* LiRuCuSi in No. 216: GGA-PBEsol formation energy from the elements -0.3 eV atom⁻¹